DFT results

With r²SCAN+rVV10, we obtain for palladium (100) surface, bare before adsorption, with 3.3 × 10¹⁴ Cl atoms/cm² adsorbed (simulation cell with a 1.21 nm² cross-section parallel to the surface) (remark: from a provisional projection; its electronic state is in doubt; r2SCAN+rVV10's magnetism here may be an artefact) a mean ICOHP per Cl-Pd bond, added Cl with 4 Pd neighbors of -1.31 eV and an average covalent bond order ICOBI between Cl and Pd for newly added Cl bonded to 4 Pd of 0.19.